Relaxed structures from a DFT study of the reaction Ga(CH3)2* + H* → GaCH3* + CH4(g) (elimination from an adsorbed fragment; the group's CH3 leaves with the other site's H, and its Ga atom bonds to that site) at the two atoms of one dimer (Si-Ga(CH3)2 and Si-H) on otherwise H-covered Si(001)-2×1

They can include metastable forms, forms that only their symmetry keeps from distorting, and reference structures, such as a clean host or a free molecule. Many lattices were held, and may come from another functional. Learned potentials proposed many of the starting structures, and made any amorphous part.

A slab (2 C, 1 Ga, 53 H and 112 Si atoms), relaxed in r2SCAN+rVV10 with the first 64 atoms held:
168
Lattice="15.3748 0 0 0 15.3748 0 0 0 27.5" pbc="T T F"
H 1.922 0.789 6
H 5.766 0.789 6
H 9.609 0.789 6
H 13.453 0.789 6
H 1.922 3.055 6
H 5.766 3.055 6
H 9.609 3.055 6
H 13.453 3.055 6
H 1.922 4.633 6
H 5.766 4.633 6
H 9.609 4.633 6
H 13.453 4.633 6
H 1.922 6.899 6
H 5.766 6.899 6
H 9.609 6.899 6
H 13.453 6.899 6
H 1.922 8.476 6
H 5.766 8.476 6
H 9.609 8.476 6
H 13.453 8.476 6
H 1.922 10.742 6
H 5.766 10.742 6
H 9.609 10.742 6
H 13.453 10.742 6
H 1.922 12.32 6
H 5.766 12.32 6
H 9.609 12.32 6
H 13.453 12.32 6
H 1.922 14.586 6
H 5.766 14.586 6
H 9.609 14.586 6
H 13.453 14.586 6
Si 1.922 1.922 6.968
Si 5.766 1.922 6.968
Si 9.609 1.922 6.968
Si 13.453 1.922 6.968
Si 1.922 5.766 6.968
Si 5.766 5.766 6.968
Si 9.609 5.766 6.968
Si 13.453 5.766 6.968
Si 1.922 9.609 6.968
Si 5.766 9.609 6.968
Si 9.609 9.609 6.968
Si 13.453 9.609 6.968
Si 1.922 13.453 6.968
Si 5.766 13.453 6.968
Si 9.609 13.453 6.968
Si 13.453 13.453 6.968
Si 0 1.922 8.327
Si 3.844 1.922 8.327
Si 7.687 1.922 8.327
Si 11.531 1.922 8.327
Si 0 5.766 8.327
Si 3.844 5.766 8.327
Si 7.687 5.766 8.327
Si 11.531 5.766 8.327
Si 0 9.609 8.327
Si 3.844 9.609 8.327
Si 7.687 9.609 8.327
Si 11.531 9.609 8.327
Si 0 13.453 8.327
Si 3.844 13.453 8.327
Si 7.687 13.453 8.327
Si 11.531 13.453 8.327
Si 3.876 0 9.682
Si 7.654 0 9.682
Si 11.563 0 9.682
Si 15.341 0 9.683
Si 3.878 3.844 9.683
Si 7.656 3.843 9.682
Si 11.565 3.843 9.681
Si 15.342 3.844 9.683
Si 3.877 7.687 9.682
Si 7.655 7.687 9.682
Si 11.563 7.687 9.682
Si 15.342 7.688 9.684
Si 3.877 11.531 9.683
Si 7.655 11.531 9.682
Si 11.566 11.532 9.68
Si 15.342 11.531 9.684
Si 9.612 11.533 10.95
Si 1.921 0 10.955
Si 9.609 -0.001 10.955
Si 1.922 3.844 10.954
Si 9.611 3.842 10.952
Si 1.922 7.688 10.956
Si 9.61 7.688 10.954
Si 1.922 11.531 10.956
Si 5.764 -0.001 11.122
Si 13.452 -0.001 11.123
Si 5.767 3.844 11.123
Si 13.453 3.843 11.123
Si 5.765 7.687 11.122
Si 13.452 7.687 11.123
Si 5.765 11.53 11.123
Si 13.452 11.53 11.124
Si 1.921 1.922 12.268
Si 9.61 1.921 12.266
Si 1.921 5.766 12.268
Si 9.61 5.764 12.265
Si 1.923 9.609 12.272
Si 9.609 9.613 12.262
Si 1.92 13.453 12.269
Si 9.608 13.452 12.268
Si 5.765 1.921 12.521
Si 13.452 1.922 12.524
Si 5.771 5.767 12.525
Si 13.451 5.765 12.524
Si 5.768 9.608 12.523
Si 13.45 9.608 12.525
Si 5.764 13.452 12.522
Si 13.451 13.452 12.524
Si 0.109 1.921 13.761
Si 3.734 1.92 13.761
Si 7.797 1.922 13.757
Si 11.42 1.921 13.762
Si 0.109 5.764 13.761
Si 3.736 5.764 13.758
Si 7.805 5.778 13.761
Si 11.417 5.764 13.761
Si 0.109 9.609 13.763
Si 3.738 9.609 13.765
Si 7.803 9.599 13.751
Si 11.415 9.607 13.761
Si 0.108 13.452 13.763
Si 3.733 13.452 13.762
Si 7.795 13.452 13.761
Si 11.419 13.452 13.763
Si 0.717 0 14.98
Si 3.125 -0.001 14.979
Si 8.403 0.001 14.977
Si 10.81 -0.001 14.979
Si 0.719 3.843 14.979
Si 3.126 3.843 14.977
Si 8.401 3.846 14.973
Si 10.809 3.843 14.979
Si 0.717 7.686 14.979
Si 3.124 7.684 14.977
Si 8.383 7.698 15.016
Si 10.795 7.684 14.977
Si 0.718 11.53 14.981
Si 3.126 11.531 14.982
Si 8.399 11.524 14.971
Si 10.807 11.529 14.978
H 0.184 0 16.374
H 3.658 0.001 16.373
H 7.869 0.002 16.371
H 11.343 0 16.374
H 0.187 3.844 16.374
H 3.661 3.844 16.372
H 7.864 3.835 16.367
H 11.341 3.845 16.375
H 0.187 7.685 16.375
H 3.655 7.674 16.373
H 11.35 7.686 16.364
H 0.185 11.53 16.375
H 3.659 11.534 16.377
H 7.869 11.524 16.367
H 11.337 11.529 16.374
H 5.706 9.547 16.839
Ga 7.433 7.661 17.219
C 6.146 9.058 17.71
H 8.865 5.755 18.229
H 5.348 8.659 18.341
H 6.676 9.823 18.29
H 7.134 5.476 18.453
C 7.919 6.24 18.479
H 7.967 6.626 19.501

A slab (2 C, 1 Ga, 53 H and 112 Si atoms), relaxed in r2SCAN+rVV10 with the first 64 atoms held:
168
Lattice="15.3748 0 0 0 15.3748 0 0 0 27.5" pbc="T T F"
H 1.922 0.789 6
H 5.766 0.789 6
H 9.609 0.789 6
H 13.453 0.789 6
H 1.922 3.055 6
H 5.766 3.055 6
H 9.609 3.055 6
H 13.453 3.055 6
H 1.922 4.633 6
H 5.766 4.633 6
H 9.609 4.633 6
H 13.453 4.633 6
H 1.922 6.899 6
H 5.766 6.899 6
H 9.609 6.899 6
H 13.453 6.899 6
H 1.922 8.476 6
H 5.766 8.476 6
H 9.609 8.476 6
H 13.453 8.476 6
H 1.922 10.742 6
H 5.766 10.742 6
H 9.609 10.742 6
H 13.453 10.742 6
H 1.922 12.32 6
H 5.766 12.32 6
H 9.609 12.32 6
H 13.453 12.32 6
H 1.922 14.586 6
H 5.766 14.586 6
H 9.609 14.586 6
H 13.453 14.586 6
Si 1.922 1.922 6.968
Si 5.766 1.922 6.968
Si 9.609 1.922 6.968
Si 13.453 1.922 6.968
Si 1.922 5.766 6.968
Si 5.766 5.766 6.968
Si 9.609 5.766 6.968
Si 13.453 5.766 6.968
Si 1.922 9.609 6.968
Si 5.766 9.609 6.968
Si 9.609 9.609 6.968
Si 13.453 9.609 6.968
Si 1.922 13.453 6.968
Si 5.766 13.453 6.968
Si 9.609 13.453 6.968
Si 13.453 13.453 6.968
Si 0 1.922 8.327
Si 3.844 1.922 8.327
Si 7.687 1.922 8.327
Si 11.531 1.922 8.327
Si 0 5.766 8.327
Si 3.844 5.766 8.327
Si 7.687 5.766 8.327
Si 11.531 5.766 8.327
Si 0 9.609 8.327
Si 3.844 9.609 8.327
Si 7.687 9.609 8.327
Si 11.531 9.609 8.327
Si 0 13.453 8.327
Si 3.844 13.453 8.327
Si 7.687 13.453 8.327
Si 11.531 13.453 8.327
Si 3.875 0 9.681
Si 7.655 0 9.681
Si 11.567 0 9.68
Si 15.342 0 9.683
Si 3.877 3.844 9.683
Si 7.654 3.843 9.681
Si 11.565 3.844 9.681
Si 15.342 3.844 9.683
Si 3.877 7.687 9.684
Si 7.656 7.687 9.685
Si 11.56 7.687 9.686
Si 15.34 7.687 9.684
Si 3.878 11.53 9.683
Si 7.654 11.532 9.681
Si 11.565 11.531 9.68
Si 15.342 11.531 9.682
Si 9.613 0 10.948
Si 9.61 11.529 10.949
Si 1.922 0 10.955
Si 1.922 3.844 10.955
Si 9.61 3.845 10.951
Si 1.921 7.687 10.955
Si 9.607 7.687 10.963
Si 1.922 11.53 10.955
Si 5.764 0 11.119
Si 13.453 0 11.124
Si 5.767 3.847 11.124
Si 13.453 3.844 11.123
Si 5.766 7.687 11.126
Si 13.45 7.688 11.126
Si 5.767 11.528 11.124
Si 13.453 11.531 11.122
Si 1.922 1.922 12.269
Si 9.613 1.921 12.26
Si 1.922 5.766 12.269
Si 9.601 5.761 12.273
Si 1.921 9.609 12.27
Si 9.602 9.614 12.272
Si 1.922 13.452 12.269
Si 9.613 13.453 12.258
Si 5.765 1.921 12.518
Si 13.453 1.922 12.524
Si 5.772 5.767 12.529
Si 13.45 5.765 12.525
Si 5.771 9.607 12.53
Si 13.449 9.611 12.526
Si 5.765 13.453 12.518
Si 13.452 13.452 12.524
Si 7.799 1.918 13.747
Si 7.8 13.457 13.745
Si 0.11 1.922 13.762
Si 3.736 1.922 13.761
Si 11.419 1.922 13.76
Si 0.109 5.765 13.762
Si 3.736 5.766 13.761
Si 7.801 5.773 13.777
Si 11.414 5.759 13.761
Si 0.108 9.61 13.762
Si 3.735 9.608 13.762
Si 7.801 9.602 13.776
Si 11.414 9.615 13.763
Si 0.11 13.453 13.761
Si 3.736 13.453 13.76
Si 11.419 13.45 13.761
Si 0.719 -0.001 14.979
Si 3.127 0 14.978
Si 8.404 0 14.969
Si 10.811 -0.001 14.975
Si 0.719 3.844 14.98
Si 3.127 3.844 14.979
Si 8.396 3.833 14.973
Si 10.803 3.84 14.983
Si 0.717 7.687 14.98
Si 3.125 7.687 14.979
Si 8.37 7.688 15.034
Si 10.79 7.687 14.96
Si 0.719 11.531 14.98
Si 3.127 11.531 14.979
Si 8.394 11.542 14.973
Si 10.802 11.534 14.985
H 0.187 -0.001 16.374
H 3.66 0 16.372
H 11.343 -0.001 16.37
H 0.185 3.844 16.375
H 3.663 3.845 16.372
H 7.849 3.792 16.36
H 11.337 3.839 16.378
H 0.182 7.687 16.374
H 3.659 7.687 16.375
H 11.339 7.687 16.356
H 0.186 11.532 16.374
H 3.663 11.531 16.372
H 11.336 11.536 16.38
H 7.842 11.583 16.357
H 7.867 15.372 16.362
Ga 8.22 7.699 17.425
H 9.038 5.348 18.046
H 9.102 10.043 18.006
H 7.294 5.46 18.234
H 7.363 9.957 18.252
C 8.233 5.997 18.401
C 8.299 9.407 18.389
H 8.358 6.166 19.473
H 8.454 9.24 19.458

A slab (2 C, 1 Ga, 53 H and 112 Si atoms), relaxed in r2SCAN+rVV10 with the first 64 atoms held:
168
Lattice="15.3748 0 0 0 15.3748 0 0 0 27.5" pbc="T T F"
H 1.922 0.789 6
H 5.766 0.789 6
H 9.609 0.789 6
H 13.453 0.789 6
H 1.922 3.055 6
H 5.766 3.055 6
H 9.609 3.055 6
H 13.453 3.055 6
H 1.922 4.633 6
H 5.766 4.633 6
H 9.609 4.633 6
H 13.453 4.633 6
H 1.922 6.899 6
H 5.766 6.899 6
H 9.609 6.899 6
H 13.453 6.899 6
H 1.922 8.476 6
H 5.766 8.476 6
H 9.609 8.476 6
H 13.453 8.476 6
H 1.922 10.742 6
H 5.766 10.742 6
H 9.609 10.742 6
H 13.453 10.742 6
H 1.922 12.32 6
H 5.766 12.32 6
H 9.609 12.32 6
H 13.453 12.32 6
H 1.922 14.586 6
H 5.766 14.586 6
H 9.609 14.586 6
H 13.453 14.586 6
Si 1.922 1.922 6.968
Si 5.766 1.922 6.968
Si 9.609 1.922 6.968
Si 13.453 1.922 6.968
Si 1.922 5.766 6.968
Si 5.766 5.766 6.968
Si 9.609 5.766 6.968
Si 13.453 5.766 6.968
Si 1.922 9.609 6.968
Si 5.766 9.609 6.968
Si 9.609 9.609 6.968
Si 13.453 9.609 6.968
Si 1.922 13.453 6.968
Si 5.766 13.453 6.968
Si 9.609 13.453 6.968
Si 13.453 13.453 6.968
Si 0 1.922 8.327
Si 3.844 1.922 8.327
Si 7.687 1.922 8.327
Si 11.531 1.922 8.327
Si 0 5.766 8.327
Si 3.844 5.766 8.327
Si 7.687 5.766 8.327
Si 11.531 5.766 8.327
Si 0 9.609 8.327
Si 3.844 9.609 8.327
Si 7.687 9.609 8.327
Si 11.531 9.609 8.327
Si 0 13.453 8.327
Si 3.844 13.453 8.327
Si 7.687 13.453 8.327
Si 11.531 13.453 8.327
Si 3.876 0 9.682
Si 7.655 0 9.681
Si 11.564 0 9.681
Si 15.342 0 9.682
Si 3.876 3.843 9.682
Si 7.654 3.843 9.68
Si 11.563 3.843 9.682
Si 15.342 3.844 9.682
Si 3.878 7.687 9.684
Si 7.66 7.687 9.687
Si 11.56 7.687 9.688
Si 15.341 7.687 9.684
Si 3.876 11.532 9.681
Si 7.655 11.533 9.679
Si 11.564 11.532 9.68
Si 15.343 11.532 9.68
Si 9.608 11.53 10.949
Si 1.922 0 10.955
Si 1.922 3.844 10.955
Si 9.608 3.843 10.953
Si 1.922 7.688 10.955
Si 9.609 7.685 10.971
Si 1.922 11.531 10.954
Si 9.61 15.372 10.952
Si 5.766 0.001 11.122
Si 13.453 0 11.122
Si 5.766 3.844 11.12
Si 13.452 3.843 11.122
Si 5.768 7.687 11.125
Si 13.452 7.687 11.126
Si 5.765 11.535 11.117
Si 13.455 11.534 11.117
Si 1.922 1.922 12.269
Si 9.609 1.92 12.261
Si 1.922 5.766 12.269
Si 9.61 5.758 12.282
Si 1.922 9.61 12.268
Si 9.61 9.614 12.274
Si 9.61 13.449 12.265
Si 1.922 13.453 12.268
Si 5.766 1.923 12.522
Si 13.454 1.921 12.522
Si 5.767 5.762 12.525
Si 13.453 5.763 12.528
Si 5.761 9.616 12.518
Si 13.458 9.616 12.519
Si 5.766 13.454 12.522
Si 13.454 13.452 12.522
Si 0.11 1.922 13.762
Si 3.735 1.922 13.762
Si 7.799 1.916 13.756
Si 11.42 1.916 13.755
Si 7.797 5.748 13.769
Si 11.422 5.749 13.771
Si 0.111 5.766 13.763
Si 3.735 5.765 13.761
Si 0.111 9.61 13.762
Si 3.734 9.611 13.76
Si 7.79 9.623 13.752
Si 11.429 9.621 13.753
Si 0.11 13.453 13.761
Si 3.735 13.453 13.761
Si 7.799 13.454 13.759
Si 11.421 13.453 13.759
Si 0.719 0 14.979
Si 3.126 0 14.978
Si 8.407 -0.001 14.977
Si 0.718 3.844 14.98
Si 3.126 3.844 14.98
Si 8.405 3.829 14.985
Si 10.815 3.827 14.985
Si 0.721 7.688 14.98
Si 3.129 7.688 14.978
Si 8.373 7.692 14.95
Si 10.847 7.692 14.957
Si 0.719 11.531 14.979
Si 3.126 11.532 14.979
Si 8.405 11.534 14.98
Si 10.815 11.533 14.98
Si 10.814 15.373 14.976
H 0.186 -0.001 16.374
H 3.659 0 16.373
H 7.873 -0.001 16.371
H 11.351 -0.001 16.369
H 0.183 3.845 16.375
H 3.66 3.844 16.374
H 7.856 3.817 16.374
H 11.358 3.805 16.376
H 0.187 7.688 16.374
H 3.672 7.689 16.37
H 0.185 11.532 16.374
H 3.66 11.532 16.374
H 7.874 11.53 16.377
H 11.344 11.532 16.379
Ga 9.598 8 16.974
H 10.315 5.75 17.839
H 8.552 5.853 18.23
H 9.467 4.367 18.521
C 9.522 5.456 18.538
H 9.62 9.997 18.484
C 9.622 8.922 18.691
H 10.526 8.671 19.248
H 8.737 8.672 19.276
H 9.77 5.814 19.536

A slab (1 C, 1 Ga, 49 H and 112 Si atoms), relaxed in r2SCAN+rVV10 with the first 64 atoms held:
163
Lattice="15.3748 0 0 0 15.3748 0 0 0 27.5" pbc="T T F"
H 1.922 0.789 6
H 5.766 0.789 6
H 9.609 0.789 6
H 13.453 0.789 6
H 1.922 3.055 6
H 5.766 3.055 6
H 9.609 3.055 6
H 13.453 3.055 6
H 1.922 4.633 6
H 5.766 4.633 6
H 9.609 4.633 6
H 13.453 4.633 6
H 1.922 6.899 6
H 5.766 6.899 6
H 9.609 6.899 6
H 13.453 6.899 6
H 1.922 8.476 6
H 5.766 8.476 6
H 9.609 8.476 6
H 13.453 8.476 6
H 1.922 10.742 6
H 5.766 10.742 6
H 9.609 10.742 6
H 13.453 10.742 6
H 1.922 12.32 6
H 5.766 12.32 6
H 9.609 12.32 6
H 13.453 12.32 6
H 1.922 14.586 6
H 5.766 14.586 6
H 9.609 14.586 6
H 13.453 14.586 6
Si 1.922 1.922 6.968
Si 5.766 1.922 6.968
Si 9.609 1.922 6.968
Si 13.453 1.922 6.968
Si 1.922 5.766 6.968
Si 5.766 5.766 6.968
Si 9.609 5.766 6.968
Si 13.453 5.766 6.968
Si 1.922 9.609 6.968
Si 5.766 9.609 6.968
Si 9.609 9.609 6.968
Si 13.453 9.609 6.968
Si 1.922 13.453 6.968
Si 5.766 13.453 6.968
Si 9.609 13.453 6.968
Si 13.453 13.453 6.968
Si 0 1.922 8.327
Si 3.844 1.922 8.327
Si 7.687 1.922 8.327
Si 11.531 1.922 8.327
Si 0 5.766 8.327
Si 3.844 5.766 8.327
Si 7.687 5.766 8.327
Si 11.531 5.766 8.327
Si 0 9.609 8.327
Si 3.844 9.609 8.327
Si 7.687 9.609 8.327
Si 11.531 9.609 8.327
Si 0 13.453 8.327
Si 3.844 13.453 8.327
Si 7.687 13.453 8.327
Si 11.531 13.453 8.327
Si 3.877 0 9.683
Si 7.655 0 9.682
Si 11.564 0 9.682
Si 15.342 0 9.683
Si 3.876 3.843 9.681
Si 7.654 3.842 9.68
Si 11.565 3.842 9.68
Si 15.343 3.843 9.681
Si 3.878 7.687 9.684
Si 7.658 7.687 9.687
Si 11.56 7.687 9.687
Si 15.34 7.687 9.684
Si 3.876 11.532 9.68
Si 7.655 11.532 9.682
Si 11.564 11.532 9.682
Si 15.343 11.532 9.68
Si 9.609 3.839 10.949
Si 1.922 0 10.955
Si 9.609 -0.001 10.955
Si 1.922 3.844 10.955
Si 1.921 7.687 10.954
Si 9.609 7.686 10.968
Si 1.922 11.532 10.954
Si 9.609 11.53 10.955
Si 5.766 0 11.123
Si 13.453 0 11.123
Si 5.766 3.842 11.12
Si 13.453 3.842 11.12
Si 5.767 7.688 11.126
Si 13.451 7.688 11.125
Si 5.764 11.534 11.118
Si 13.455 11.534 11.117
Si 1.922 1.922 12.268
Si 9.609 1.921 12.267
Si 1.922 5.766 12.269
Si 9.609 5.756 12.271
Si 1.921 9.61 12.268
Si 9.609 9.611 12.279
Si 1.922 13.453 12.268
Si 9.609 13.451 12.268
Si 5.766 1.922 12.523
Si 13.453 1.922 12.523
Si 5.764 5.761 12.523
Si 13.455 5.761 12.522
Si 5.761 9.616 12.52
Si 13.458 9.617 12.518
Si 5.765 13.453 12.523
Si 13.453 13.453 12.522
Si 0.11 1.922 13.761
Si 3.734 1.922 13.761
Si 7.798 1.917 13.762
Si 11.421 1.917 13.761
Si 7.797 5.747 13.758
Si 11.422 5.746 13.756
Si 0.109 5.766 13.762
Si 3.734 5.766 13.762
Si 0.11 9.611 13.761
Si 3.733 9.61 13.761
Si 7.788 9.623 13.758
Si 11.431 9.623 13.756
Si 0.109 13.453 13.761
Si 3.734 13.453 13.762
Si 7.798 13.454 13.761
Si 11.421 13.454 13.761
Si 8.382 7.686 14.947
Si 10.842 7.686 14.944
Si 0.718 0 14.979
Si 3.125 0 14.979
Si 0.718 3.844 14.979
Si 3.126 3.844 14.979
Si 8.405 3.835 14.983
Si 10.814 3.835 14.983
Si 0.717 7.688 14.978
Si 3.125 7.688 14.979
Si 0.718 11.532 14.979
Si 3.125 11.531 14.979
Si 8.404 11.535 14.982
Si 10.815 11.534 14.981
Si 8.406 15.372 14.979
Si 10.813 15.373 14.979
H 0.185 0 16.373
H 3.659 0 16.373
H 11.348 -0.001 16.373
H 0.184 3.843 16.374
H 3.66 3.843 16.374
H 7.872 3.842 16.38
H 11.347 3.842 16.379
H 0.183 7.688 16.373
H 3.659 7.689 16.373
H 0.184 11.532 16.373
H 3.659 11.532 16.374
H 7.872 11.534 16.379
H 11.346 11.533 16.378
H 7.871 15.372 16.373
Ga 9.615 7.809 16.991
C 9.631 8.209 18.898
H 9.667 9.299 18.997
H 8.725 7.842 19.38
H 10.515 7.786 19.375
